DFT results

Crystal; Symmetry; Theory; Mean distance from the Mg site to its first shell of neighbours [Å]
monoclinic Mg₂SOCl₂; C2; HSE06+D3; 2.018
monoclinic Mg₄HfGeO₈; C2/m; r2SCAN; 2.045